We ran hybrid DFT (HSE06) on a neighbouring pair of N_Te substitutions in the same Te sublayer of a free-standing 2H-MoTe2 monolayer (remark: not checked against measurements) and found that its uncharged-defect formation energy (μ from N2 gas and solid Te) is 2.37 eV.